Simulation summary

The (10-10) face of Sr2Au3Ga6 [P-62m, No. 189] (13.6 Å thick film) was studied in AM05, where its WF equals 3.0 eV.

Within LDA, Ru3CoNi2Al6 [I4/mmm, No. 139] is found to have an electronic density of states near the Fermi level (within about 0.4 eV) of 0.284 states/eV per atom.

The (101) face of Na4SnSe4 [P-42_1c, No. 114] (10.8 Å thick film) was studied in PET-MAD-S 1.6 (machine-learned potential), where its surface energy equals 0.3 J m⁻².

Within r2SCAN, Sn3Cl8 [P21/c] (remark: doubtful: it includes the strain energy of another functional's geometry) is found to have an enthalpy of formation of -1.1 eV atom⁻¹.

Within HISS, the (001) face of LiRuO3 [Pnma, No. 62] (10.0 Å thick film) (remark: doubtful: it includes the strain energy of another functional's geometry) is found to have a surface energy of 0.1 J m⁻².

Within r²SCAN+SOC, Zr2TiGa2 [C2/m, No. 12] is found to have an electronic density of states near the Fermi level (within about 0.4 eV) of 0.861 states/eV per atom.

The (11-20) face of Ca3SeC3 [P-6m2, No. 187] (10.1 Å thick film) was studied in PBEsol, where its electron affinity χ equals 2.7 eV.

Within PBEsol, V_Ag[0] in Ca3Ag2Zn [Cmmm, No. 65] (24-atom supercell, elemental reference states) is found to have a formation enthalpy of 0.7 eV.

The (100) face of TiAg4 [I4/m, No. 87] (12.8 Å thick film) was studied in OFR2 (remark: doubtful: it includes the strain energy of another functional's geometry), where its surface energy equals 1.7 J m⁻².

C_N[0] (site 1 of 4) in Zr3Nb2CN4 [Cm, No. 8] (30-atom supercell, elemental reference states) was studied in SevenNet-l3i5 (machine-learned potential), where its formation enthalpy equals 0.9 eV.

Within r²SCAN+SOC, the (101) face of RhPd5 [P4/mmm, No. 123] (10.6 Å thick film) is found to have a computed band-gap energy of 0.0 eV.

Within MACE-MPA-0 (machine-learned potential), Pd6BiAs [C2/m, No. 12] (remark: doubtful: this method may have relaxed the cell to another structure than the given one) is found to have an atomic volume of 17 Å³ per atom.